famatinite-type InGa3N4; DFT-r2SCAN; cell length a: 4.629 Å; c lattice constant: 9.201 Å; ρ_calc: 6.401 g/cm3; mean nearest-neighbour (NN) spacing: 1.976 Å
Fe2Pd3Au in P4/mmm; DFT-r2SCAN; cell length a: 2.768 Å; c lattice constant: 11.40 Å; ρ_calc: 11.93 g/cm3; mean nearest-neighbour (NN) spacing: 2.659 Å
SiN in Pnnm; DFT-r2SCAN; cell length a: 4.794 Å; lattice parameter b: 7.210 Å; c lattice constant: 2.886 Å; ρ_calc: 2.803 g/cm3; mean nearest-neighbour (NN) spacing: 1.739 Å; mean bond length at the Si site for 3-fold coordination: 1.741 Å; vs experimental value: SiN (phase not stated): density 3.17 g/cm³ (silicocyanogen, (Si2N2)x)
Nb2PdSi2 in Immm, -1.5% uniaxial strain along [100]; DFT-r2SCAN; cell length a: 3.713 Å; lattice parameter b: 5.256 Å; c lattice constant: 7.755 Å; ρ_calc: 7.646 g/cm3; mean nearest-neighbour (NN) spacing: 2.475 Å; shortest Nb–X distance (X in the first shell): 2.679 Å